Simulation summary

Calculations on a ZnCdSe (43.75% Zn)/ZnCdS (31.25% Zn) heterostructure (substrate: Zn<sub>0.625</sub>Cd<sub>0.375</sub>Se(001)) with HSE06 + SOC yield a CBO (Zn<sub>0.3125</sub>Cd<sub>0.6875</sub>S − Zn<sub>0.4375</sub>Cd<sub>0.5625</sub>Se) of 0.0520 eV, a VBO (Zn<sub>0.4375</sub>Cd<sub>0.5625</sub>Se − Zn<sub>0.3125</sub>Cd<sub>0.6875</sub>S) of 0.531 eV, a calculated E<sub>g</sub>(Zn<sub>0.4375</sub>Cd<sub>0.5625</sub>Se) of 1.67 eV and a calculated E<sub>g</sub>(Zn<sub>0.3125</sub>Cd<sub>0.6875</sub>S) of 2.25 eV.

When the interface of GaSb with AlSb is measured, the conduction band offset is 0.487 eV (AlSb's edge is the higher, 300 K) and the valence band offset is 0.4 eV (GaSb's edge is the higher, superlattice). With HSE06 + SOC, we obtain for GaSb/AlSb on GaSb(001) a CBO (AlSb − GaSb) of 0.417 eV, a VBO (GaSb − AlSb) of 0.450 eV, a calculated E<sub>g</sub>(GaSb) of 0.589 eV and a calculated E<sub>g</sub>(AlSb) of 1.46 eV.